We ran LAK on oxygen vacancy in TaN(001)/a-HfO2/TaN(001) stack (+4.8 O/nm²) (within the amorphous HfO2 layer, d = 3.8 Å from the electrode's outermost plane, interface 2, 3 Hf neighbours, 8.0×10¹³ cm^-2) (remark: one site in one model; includes a wider rearrangement of the stack; not checked against measurements) and found that its formation energy at the electrode's Fermi level (against O2 molecules) is 5.00 eV, its scavenging energy to move this site's O into the electrode (negative if favourable) (in a vacancy of N that the electrode already has) is 3.37 eV and its energy to move this site's O to the nearer interface (negative if favourable) is 2.11 eV.